EuGe2-type barium disilicide, sodium-for-barium substitution (Na_Ba), doped with 5.56% sodium
functional: DFT-r2SCAN
DOS near EF (about ±0.4 eV): 0.286 states/eV per atom